Simulation summary

r2SCAN-D4/SMD//B3LYP-D4 gives H₂O₂/F⁻ oxidation of the Ge-Ge bond in GeH₂(OH)-GeH₃, a cluster model of germanium, in water (concerted oxidation pathway, 3 extra explicit waters, 1 mol L⁻¹ pre-associated etchant) (remark: this method missed its lab check; ωB97M-V's barriers for Ge and SiGe are far above those from measured etch rates) a ΔG‡ at 25 °C (maximum rise in G from the reactants or any prior minimum) of 88.1 kJ/mol and a log10 of the Eyring rate constant per bond (s⁻¹) at 25 °C and 1 M preassociated etchant of -2.6. DLPNO-CCSD(T)/CBS//B3LYP-D4 plus ωB97M-V/SMD solvation gives aqueous-phase rupture of the Ge–O linkage in Ge(OH)₃-OSiH₃, a cluster mimicking the oxide on SiGe, by the HF₂⁻ anion (1 explicit waters beyond the reactants, c(etchant) = 1 mol/L, associative) (remark: this method missed its lab check; with so few waters the barrier may be far off) a ΔG‡ at 25 °C (maximum rise in G from the reactants or any prior minimum) of 34.1 kJ/mol and a log10 of the Eyring rate constant per bond (s⁻¹) at 25 °C and 1 M etchant of 6.8. r2SCAN-D4/SMD//B3LYP-D4 gives the wet-etch step in which aqueous OH⁻ breaks the Sn-O bond of the SnO₂ cluster model SnF₃-OSn(OH)₃ (3 additional explicit water molecules, 1 M etchant, hydrolysis) (remark: this method missed its lab check; the metal has fewer neighbors than in many solids, so may react far more easily than its film; the metal may hold too few waters; ωB97M-V's barriers on metals are below measured ones; forms with a further bridge, which can be much lower, were left out) a ΔG‡ at 25 °C (maximum rise in G from the reactants or any prior minimum) of 73.2 kJ/mol and a log10 of the Eyring rate constant per bond (s⁻¹) at 25 °C and 1 M etchant of 0.0. ωB97M-V/SMD//B3LYP-D4 gives the aqueous Si-Si cleavage reaction between HF and the SiH₂(SiH₃)-SiH₃ cluster model of silicon (6 additional explicit H₂O, etchant at 1 mol L⁻¹, associative reaction path) (remark: this method missed its lab check) a ΔG‡ at 25 °C (maximum rise in G from the reactants or any prior minimum) of 104.3 kJ/mol, a log10 of the Eyring rate constant per bond (s⁻¹) at 25 °C and 1 M etchant of -5.5 and a log10 k_Eyring (second order, per bond, k in L mol⁻¹ s⁻¹, dilute limit, 25 °C) of -5.5.